Computed values

rigid-ion Morse (force field) predicts that SrTiO3 in P4/mbm (biaxially strained by +0.8% in the (110) plane) has an energy relative to the unstrained cell of 1.192 meV/atom and a mean in-plane stress, positive in tension of 1.964 GPa.
PET-MAD-S 1.6 (machine-learned potential) gives rhombohedral Sb in R-3m (+1.5% biaxial strain in the (0001) plane) an energy relative to the unstrained cell of 3.329 meV/atom and a mean in-plane stress, positive in tension of 1.129 GPa.
MACE-MPA-0 (machine-learned potential) gives Ti4CN3 in C2/m (biaxially strained by -1% in the (010) plane) an energy relative to the unstrained cell of 3.555 meV/atom and a mean in-plane stress, positive in tension of -6.019 GPa.
GGA-PBEsol gives SrHfO3 in P4/mbm ([110] axis strained uniaxially by +1.5%) an energy relative to the unstrained cell of 2.430 meV/atom and a uniaxial stress, positive in tension of 4.056 GPa.
WC gives cubic perovskite CsPbF3 (biaxially strained by -2% in the (001) plane) an energy relative to the unstrained cell of 6.173 meV/atom and a mean in-plane stress, positive in tension of -2.352 GPa.
optB88-vdW predicts that BiNbTe4 in Imma (+1% biaxial strain in (010), no Poisson relaxation) has an energy relative to the unstrained cell of 1.354 meV/atom and a mean in-plane stress, positive in tension of 0.602 GPa.
PET-OMAD-S (machine-learned potential) predicts that Sr3Hf2SnO9 in P-3m1 (+1.6% biaxial strain in (0001), no Poisson relaxation) has an energy relative to the unstrained cell of 8.019 meV/atom and a mean in-plane stress, positive in tension of 5.675 GPa.
r²SCAN predicts that Cd4SeSTe2 in Pm (biaxially strained by +2.4% in the (001) plane) has an energy relative to the unstrained cell of 6.848 meV/atom and a mean in-plane stress, positive in tension of 1.589 GPa.